[TM] PtRh2IrCa4Si4 in Pm (remark: doubtful: it includes the strain energy of another functional's geometry): mixing enthalpy with respect to P21/m Ca2PtRhSi2 and P21/m Ca2IrRhSi2 = -2.143 meV per atom